{"compound": "O vacancy near the interface of nitrided SiO2 on Si(001)", "system": "0.2 Å into the amorphous SiO2 from interface 1, total charge 0, reaction: Si-Si + H2 → Si-H + H-Si", "method": "RPBE + transition-state theory with a kT/h prefactor", "remark": "one path at one site in one model; an end point may not be fully relaxed; not checked against measurements", "order of magnitude, log10(k/s⁻¹), of the forward rate with zero-point vibrational energy correction at 125 °C": -3.0, "order of magnitude, log10(k/s⁻¹), of the forward rate with zero-point vibrational energy correction at 400 °C": 3.7, "log10 of the ZPE-corrected reverse rate constant in s⁻¹ at 125 °C": -4.7, "log10 of the ZPE-corrected reverse rate constant in s⁻¹ at 400 °C": 2.7}
{"compound": "vacant O site near the interface of SiO2 on 4H-SiC (0001) and (000-1)", "system": "3.1 Å into the amorphous SiO2 from interface 1, the Si face, (0001), of 4H-SiC against SiO2, total charge 0, reaction: Si-Si + H2O → Si-OH + H-Si", "method": "r2SCAN+rVV10 + transition-state theory with a kT/h prefactor", "remark": "one path at one site in one model; a route with other bond changes is lower; more than one step, with one saddle converged; not checked against measurements", "order of magnitude, log10(k/s⁻¹), of the forward rate with zero-point vibrational energy correction at 125 °C": -23.3, "order of magnitude, log10(k/s⁻¹), of the forward rate with zero-point vibrational energy correction at 400 °C": -8.3, "log10 of the ZPE-corrected reverse rate constant in s⁻¹ at 125 °C": -35.2, "log10 of the ZPE-corrected reverse rate constant in s⁻¹ at 400 °C": -15.3}
{"compound": "near-interface Si dangling-bond defect (two Ge neighbors, one O neighbor) in HfO2/SiO2/strained Si0.75Ge0.25(001) (lattice-matched in plane to Si)", "system": "0.4 Å into the Si0.75Ge0.25 from interface 4, the lower (001) face of Si0.75Ge0.25 against SiO2, total charge 0, reaction: among the atoms of Si• + H2S, a step that breaks Hf-S and forms Si-S and Hf-H", "method": "HSE06 + transition-state theory with a kT/h prefactor", "remark": "one path at one site in one model; a more direct path may be much lower; not checked against measurements", "order of magnitude, log10(k/s⁻¹), of the forward rate with zero-point vibrational energy correction at 125 °C": 5.6, "order of magnitude, log10(k/s⁻¹), of the forward rate with zero-point vibrational energy correction at 400 °C": 8.8, "log10 of the ZPE-corrected reverse rate constant in s⁻¹ at 125 °C": 10.0, "log10 of the ZPE-corrected reverse rate constant in s⁻¹ at 400 °C": 11.4}
{"compound": "an N vacancy near the interface of Si2N2O on Si(001)", "system": "1.4 Å into the amorphous Si2N2O from interface 1, total charge +1, reaction: among the atoms of the N vacancy + H2, a step that breaks N-Si, Si-Si and H-H and forms Si-H and Si-H", "method": "r2SCAN + transition-state theory with a kT/h prefactor", "remark": "one path at one site in one model; a more direct path may be much lower; not checked against measurements", "order of magnitude, log10(k/s⁻¹), of the forward rate with zero-point vibrational energy correction at 125 °C": 1.3, "order of magnitude, log10(k/s⁻¹), of the forward rate with zero-point vibrational energy correction at 400 °C": 6.3, "log10 of the ZPE-corrected reverse rate constant in s⁻¹ at 125 °C": -1.2, "log10 of the ZPE-corrected reverse rate constant in s⁻¹ at 400 °C": 4.8}